Simulation summary

## oxidative addition Pt(CH₃)₂(CO)(g) + H₂O(g) → PtH(CH₃)₂(OH)(CO)(g)
ωB97X-D3(BJ) results
remark: a species has a lower, rearranged form
O-H distance (broken bond, in the product): 3.37 Å
O-H Mayer bond order (broken bond, in the product): 0.06
Pt-O distance (new bond in the product): 1.98 Å
Pt-O Mayer bond order (new bond in the product): 0.77
Pt-H distance (new bond in the product): 1.53 Å
Pt-H Mayer bond order (new bond in the product): 0.84